Computed values

compound; system; method; remark; net Pt deposition per ALD cycle at 300 °C [atoms/nm²]
Pt thermal ALD on Pt(111) with Pt(CH3)2(CO)2 as the precursor and N2H4 as the co-reactant; doses: 10 Pa for 2 s then 100 Pa for 10 s, with 5 s purges; a mean-field microkinetic model on RPBE//rev-vdW-DF2 (worse than guessing on published processes); "this model missed its lab check; the model has no sink for the precursor's carbon, so any that stays limits growth; self-limited growth, with solid C favoured"; 2.4